Simulation summary

Q: What does HSE06 give for S substituting for O in Ca$_2$BiSbO$_6$ in R$\bar{3}$, No. 148 (2.38% S doping)?
A: The calculated largest gap near E$_F$ is 3.606 eV and the calculated energy gap between occupied and unoccupied states is 3.606 eV.

Q: What does r2SCAN give for Ga substituting for Sn (site 1 of 2) in Pd$_{12}$CuSn$_3$ in P4/mmm, No. 123 (1 in every 6 substituted)?
A: The density of states within about 0.4 eV of the Fermi energy is 0.695 states/eV per atom.